Calculated properties

a mean-field microkinetic model on RPBE//rev-vdW-DF2 (worse than guessing on published processes) run on three-step thermal ALD of Mo on the Mo(110) surface with sequential Mo(C₆H₆)(CO)₃, NH₃ and H₂ exposures, doses: 10 Pa for 2 s then 100 Pa for 10 s then 100 Pa for 10 s, with 5 s purges (remark: this model missed its lab check; the model has no sink for the precursor's carbon, so any that stays limits growth; self-limited growth, with solid C favoured; the precursor alone deposits more if its residues can form a compound; growth that counts as self-limited may still rise with the dose) finished: net Mo loading per cycle at T = 300 °C = 2.8 atoms/nm²